* α-cristobalite SiO2(101) with 4.9 single silanols per nm², band of the antisymmetric N-H stretch of NH2 bonded to Hf (one mode per cell) at the reacting site after the step O-HfBr3* + NH3 → O-HfBr2(NH2)* + HBr (earlier: HfBr4 binds at O-H and loses Br as HBr), 1.6 nm² cell: HSE06-D3(BJ) (remark: the product may have lower forms) average length of the bonds undergoing the stretching vibration 1.012 Å